Calculated properties

- t-HfO2, aluminum dopant on a hafnium site (Al_Hf): DD-RSH-CAM Al off-site displacement, q = +1 0.30 Å